Calculations on monoclinic Si$_2$P$_4$O$_3$F$_2$ in C2 with r²SCAN yield a magnetic moment per atom of 0.00 μB/atom. With r²SCAN, we obtain for tetragonal ThBeSn in I4$_1$md a magnetic moment per atom of 0.00 μB/atom. Calculations on orthorhombic ordered Ba$_{0.5}$Sr$_{0.5}$Bi in Pmma with r²SCAN yield a magnetic moment per atom of 0.00 μB/atom. With r2SCAN+rVV10, we obtain for tetragonal BaGa$_2$I$_4$ in I4/mmm a magnetic moment per atom of 0.00 μB/atom. Calculations on tetragonal AcPb$_2$Bi in P4/mmm with r²SCAN yield a magnetic moment per atom of 0.00 μB/atom. Calculations on cubic Tb$_4$Sb$_3$ in I-43d with r²SCAN (remark: 4f moments left out) yield a magnetic moment per atom of 0.00 μB/atom. Experiment gives EuS (Fm-3m) a saturation moment per atom of 3.42 μB. Calculations on rock-salt EuS with r²SCAN yield a magnetic moment per atom of 3.50 μB/atom. With r²SCAN, we obtain for orthorhombic InTiNbN$_4$ in Cmc2$_1$ a magnetic moment per atom of 0.00 μB/atom. Calculations on YbTl3 in Pm-3m with r²SCAN yield a magnetic moment per atom of 0.00 μB/atom. With r²SCAN, we obtain for triclinic Ta$_3$Ru$_4$Rh$_2$B$_6$ in P1 a magnetic moment per atom of 0.00 μB/atom. With r²SCAN, we obtain for tetragonal LiBF$_4$ in I-42m a magnetic moment per atom of 0.00 μB/atom. Calculations on monoclinic SnGeCl$_2$F$_2$ in Pc with r2SCAN+rVV10 yield a magnetic moment per atom of 0.00 μB/atom. Calculations on LaPt in Pnma with r²SCAN yield a magnetic moment per atom of 0.00 μB/atom. Calculations on hexagonal LiBeSb in P6$_3$mc with GGA-PBEsol yield a magnetic moment per atom of 0.00 μB/atom. Calculations on Ra2Au3Ge5 in Ibam with r²SCAN yield a magnetic moment per atom of 0.00 μB/atom. Calculations on Hg2SO4 in C2 with r2SCAN+rVV10 yield a magnetic moment per atom of 0.00 μB/atom. Calculations on CuIn2 in P4/mmm with GGA-PBEsol yield a magnetic moment per atom of 0.00 μB/atom. Calculations on Hg3As2O6 in P312 with r²SCAN yield a magnetic moment per atom of 0.00 μB/atom. Calculations on tetragonal CuGaSnSe$_4$ in I-4 with r²SCAN yield a magnetic moment per atom of 0.00 μB/atom. Calculations on monoclinic BaCu$_2$Sn$_2$ in C2/m with r²SCAN yield a magnetic moment per atom of 0.00 μB/atom. Calculations on hexagonal AuCd in P-6m2 with r²SCAN yield a magnetic moment per atom of 0.00 μB/atom. Calculations on γ-MnO$_2$ in C2/m with HSE yield a magnetic moment per atom of 0.33 μB/atom. With r²SCAN, we obtain for cubic SrPt in Pm-3m a magnetic moment per atom of 0.00 μB/atom. Calculations on orthorhombic Ti$_2$Ni$_4$P$_3$ in Amm2 with GGA-PBEsol yield a magnetic moment per atom of 0.00 μB/atom. Calculations on hexagonal MgSb in P6$_3$/mmc with r²SCAN yield a magnetic moment per atom of 0.00 μB/atom. Calculations on orthorhombic Cs$_4$BaI$_6$ in Immm with r2SCAN+rVV10 yield a magnetic moment per atom of 0.00 μB/atom. With r²SCAN, we obtain for monoclinic Y$_5$Se$_7$ in C2/m a magnetic moment per atom of 0.00 μB/atom. With r2SCAN+rVV10, we obtain for Cs2LiLaI6 in I4/m a magnetic moment per atom of 0.00 μB/atom. With HSE, we obtain for monoclinic KNaTiO$_3$ in C2/c a magnetic moment per atom of 0.00 μB/atom. With r²SCAN, we obtain for B2 TiPt in Pm-3m a magnetic moment per atom of 0.00 μB/atom. With r²SCAN, we obtain for LiCuAl2 in P-3m1 a magnetic moment per atom of 0.00 μB/atom. Calculations on Hg(OH)F in P212121 with r2SCAN+D4 yield a magnetic moment per atom of 0.00 μB/atom.